DFT results

Formula	Space group	System	Method	Remark	Relative energy of the true interstitial configuration, referenced to the most stable configuration with the atom on a host site [eV]
MoC	P-6m2	Ta hopping between interstitial positions	optB86b-vdW on r2SCAN geometries	not checked against measurements	1.18
Ta₄N₅	I4/m	Bi hopping between interstitial positions	r2SCAN meta-GGA	not checked against measurements	1.13
TiSi2	Fddd	Nb migration by the interstitial mechanism, axes a < b < c	r2SCAN meta-GGA	not checked against measurements	0.44